1. PbCd2SeS2 [Cm]: PET-OMAD-S (machine-learned potential) (remark: doubtful: the cell and its end members may not have kept one structure) energy of mixing ΔE_mix (reference states: PbCd2S3 and PbCd2Se3, both in space group Imm2) -0.997 meV per atom